1. HfS2 (P-3m1) with As on 2.08% of the S sites (6.2×10²⁰ cm⁻³), bulk layered crystal, periodic array of neutral dopants, at the undoped r2SCAN+rVV10 lattice, no spin-orbit coupling: HSE06 on r2SCAN+rVV10 geometries (remark: not checked against measurements; the valence band edge is ill-defined) calculated second-lowest minority-spin in-gap impurity band, mean energy above the VBM 1.09 eV, calculated bottom of the second-lowest minority-spin impurity band in the gap above the valence band edge 1.07 eV, calculated upper edge of the second-lowest minority-spin in-gap impurity band relative to the VBM 1.13 eV, filling fraction of the second-lowest in-gap impurity band in the minority-spin channel 0.0 %, on-site As weight of the second-lowest spin-minority impurity band within the band gap 34 %, projected weight on the arsenic dopant's neighbours of the second-lowest minority-spin impurity band in the band gap 24 %
2. GaN (P63mc) with Hg on 2.78% of the Ga sites (1.2×10²¹ cm⁻³), periodic array of neutral dopants, at the undoped r2SCAN lattice, no spin-orbit coupling: HSE06 on r2SCAN geometries (remark: not checked against measurements; the valence band edge is ill-defined) calculated second-lowest minority-spin in-gap impurity band, mean energy above the VBM 0.69 eV, calculated bottom of the second-lowest minority-spin impurity band in the gap above the valence band edge 0.66 eV, calculated upper edge of the second-lowest minority-spin in-gap impurity band relative to the VBM 0.80 eV, filling fraction of the second-lowest in-gap impurity band in the minority-spin channel 25 %, on-site Hg weight of the second-lowest spin-minority impurity band within the band gap 15 %, projected weight on the mercury dopant's neighbours of the second-lowest minority-spin impurity band in the band gap 47 %